[r2SCAN molecular dynamics] pristine Mo(110) after an uptake of 3.6 F atoms nm⁻², recoil ejection of Mo from the surface, kick along the outward normal to the Mo atom, which has 10 Mo-Mo and 1 Mo-F bonds to the surface and lies 1.43 Å below the highest atom, 0.84 nm² cell at 0 K (remark: this method missed its lab check on differences between elements' cohesive energies; it probably has to squeeze past another atom; from the kinematics of one elastic head-on hit from behind, so not a sputtering threshold): kinematic minimum of the He ion energy for producing the threshold recoil = 52.8 eV, kinematic minimum of the Ne ion energy for producing the threshold recoil = 14.1 eV, kinematic minimum of the Ar ion energy for producing the threshold recoil = 9.77 eV, kinematic minimum of the Kr ion energy for producing the threshold recoil = 8.15 eV, kinematic minimum of the Xe ion energy for producing the threshold recoil = 8.32 eV, incident e⁻ energy at the onset of ejection by direct momentum transfer = 279 keV
[r2SCAN molecular dynamics] initially bare cubic TaN(100), then modified (added F: 10.4 per nm²), recoil ejection of F from the surface, kick along the outward normal to the F atom, which has 1 F-Ta bond to the surface and is outermost, 0.77 nm² cell at 0 K (remark: not checked against measurements; r2SCAN probably overstates the slab's magnetism; from the kinematics of one elastic head-on hit from behind, so not a sputtering threshold): kinematic minimum of the He ion energy for producing the threshold recoil = 10.4 eV, kinematic minimum of the Ne ion energy for producing the threshold recoil = 5.97 eV, kinematic minimum of the Ar ion energy for producing the threshold recoil = 6.83 eV, kinematic minimum of the Kr ion energy for producing the threshold recoil = 9.90 eV, kinematic minimum of the Xe ion energy for producing the threshold recoil = 13.5 eV, incident e⁻ energy at the onset of ejection by direct momentum transfer = 49.3 keV
[r2SCAN molecular dynamics] α-phase Al₂O₃(0001), bare before modification, O replaced by 2 F, 2.9 per nm², recoil ejection of F from the surface, kick along the outward normal to the F atom, which has 2 F-Al bonds to the surface and lies 0.32 Å below the highest atom, 1.37 nm² cell at 0 K (remark: not checked against measurements; the fragment may still share charge with the slab where its flight was stopped; from the kinematics of one elastic head-on hit from behind, so not a sputtering threshold): kinematic minimum of the He ion energy for producing the threshold recoil = 17.0 eV, kinematic minimum of the Ne ion energy for producing the threshold recoil = 9.79 eV, kinematic minimum of the Ar ion energy for producing the threshold recoil = 11.2 eV, kinematic minimum of the Kr ion energy for producing the threshold recoil = 16.2 eV, kinematic minimum of the Xe ion energy for producing the threshold recoil = 22.1 eV, incident e⁻ energy at the onset of ejection by direct momentum transfer = 78.6 keV
[r2SCAN molecular dynamics] pristine Cu(110) after an uptake of 5.6 S atoms nm⁻², recoil ejection of S from the surface, kick along the outward normal to the S atom, which has 5 S-Cu bonds to the surface and is outermost, 0.72 nm² cell at 0 K (remark: this method missed its lab check on differences between elements' cohesive energies; from the kinematics of one elastic head-on hit from behind, so not a sputtering threshold): kinematic minimum of the He ion energy for producing the threshold recoil = 13.2 eV, kinematic minimum of the Ne ion energy for producing the threshold recoil = 5.48 eV, kinematic minimum of the Ar ion energy for producing the threshold recoil = 5.26 eV, kinematic minimum of the Kr ion energy for producing the threshold recoil = 6.49 eV, kinematic minimum of the Xe ion energy for producing the threshold recoil = 8.24 eV, incident e⁻ energy at the onset of ejection by direct momentum transfer = 71.0 keV
[r2SCAN molecular dynamics] hydroxylated monoclinic HfO2(001), with 7.6 bridging OH per nm², then modified (OH replaced by Br: 0.9 per nm²), recoil ejection of Br from the surface, kick along the outward normal to the Br atom, which has 1 Br-Hf bond to the surface and is outermost, 1.06 nm² cell at 0 K (remark: not checked against measurements; it probably comes clear as an ion, and the cost of making it neutral is counted; from the kinematics of one elastic head-on hit from behind, so not a sputtering threshold): kinematic minimum of the He ion energy for producing the threshold recoil = 31.3 eV, kinematic minimum of the Ne ion energy for producing the threshold recoil = 8.82 eV, kinematic minimum of the Ar ion energy for producing the threshold recoil = 6.39 eV, kinematic minimum of the Kr ion energy for producing the threshold recoil = 5.68 eV, kinematic minimum of the Xe ion energy for producing the threshold recoil = 6.04 eV, incident e⁻ energy at the onset of ejection by direct momentum transfer = 176 keV
[r2SCAN molecular dynamics] initially bare MgO(100) surface with O replaced by 2 F (11.4 per nm²), recoil ejection of Mg from the surface, kick along the outward normal to the Mg atom, which has 5 Mg-F bonds to the surface and lies 0.45 Å below the highest atom, 1.41 nm² cell at 0 K (remark: not checked against measurements; from the kinematics of one elastic head-on hit from behind, so not a sputtering threshold): kinematic minimum of the He ion energy for producing the threshold recoil = 31.9 eV, kinematic minimum of the Ne ion energy for producing the threshold recoil = 15.6 eV, kinematic minimum of the Ar ion energy for producing the threshold recoil = 16.5 eV, kinematic minimum of the Kr ion energy for producing the threshold recoil = 22.2 eV, kinematic minimum of the Xe ion energy for producing the threshold recoil = 29.4 eV, incident e⁻ energy at the onset of ejection by direct momentum transfer = 150 keV
[r2SCAN molecular dynamics] H-terminated Ge(110) (one H per surface Ge atom), recoil ejection of H from the surface, kick along the outward normal to the H atom, which has 1 H-Ge bond to the surface and is outermost, 1.36 nm² cell at 0 K (remark: this method missed its lab check on differences between elements' cohesive energies; from the kinematics of one elastic head-on hit from behind, so not a sputtering threshold): kinematic minimum of the He ion energy for producing the threshold recoil = 5.11 eV, kinematic minimum of the Ne ion energy for producing the threshold recoil = 18.1 eV, kinematic minimum of the Ar ion energy for producing the threshold recoil = 34.2 eV, kinematic minimum of the Kr ion energy for producing the threshold recoil = 70.0 eV, kinematic minimum of the Xe ion energy for producing the threshold recoil = 109 eV, incident e⁻ energy at the onset of ejection by direct momentum transfer = 1.51 keV
[r2SCAN molecular dynamics] adsorbate-free ZnO(101̄0) (wurtzite), recoil ejection of Zn from the surface, kick 50° from the outward normal at a random open azimuth to the Zn atom, which has 3 Zn-O bonds to the surface and lies 0.34 Å below the highest atom, 1.34 nm² cell at 0 K (remark: not checked against measurements; may be off, as the trajectory didn't conserve energy well; it probably has to squeeze past another atom; from the kinematics of one elastic head-on hit from behind, so not a sputtering threshold): kinematic minimum of the He ion energy for producing the threshold recoil = 48.4 eV, kinematic minimum of the Ne ion energy for producing the threshold recoil = 14.6 eV, kinematic minimum of the Ar ion energy for producing the threshold recoil = 11.2 eV, kinematic minimum of the Kr ion energy for producing the threshold recoil = 10.7 eV, kinematic minimum of the Xe ion energy for producing the threshold recoil = 11.9 eV, incident e⁻ energy at the onset of ejection by direct momentum transfer = 252 keV